{"compound": "triclinic C20H20Cl4CuN14", "space_group": "P-1", "method": "r2SCAN+rVV10", "magnetic moment on the copper atom [μ_B]": 0.59}
{"compound": "tetragonal YAg4Al8", "space_group": "I4/mmm", "method": "DFT (r2SCAN)", "absorption cross section per unit volume of a small sphere in water from 400 to 700 nm [μm²/μm³]": 9.0, "absorption cross section per unit volume of a small sphere in water from 700 to 1350 nm [μm²/μm³]": 3.5}
{"compound": "La2Pt9In", "space_group": "Cmmm", "method": "DFT (r2SCAN)", "maximum ρλ over the transport axes [×10⁻¹⁶ Ω m²]": 23.7}
{"compound": "Au8InSi2", "space_group": "C2/m", "method": "DFT (r2SCAN)", "maximum ρλ over the transport axes [×10⁻¹⁶ Ω m²]": 18.2}